Simulation summary

formula  space group  system  theory  result
Ni4MgPb  P-6m2  at 10 GPa  SCAN  density of electronic states g(E) within roughly 0.2 eV on either side of the Fermi level 0.626 states/eV per atom
Ga3AlAs2Bi2  Pm  (001) biaxial strain, ε = +1%  GGA-PBE  density of electronic states g(E) within roughly 0.2 eV on either side of the Fermi level 0.088 states/eV per atom; strain energy per atom 1.639 meV/atom; average in-plane stress (σxx + σyy)/2 (tensile > 0) 0.974 GPa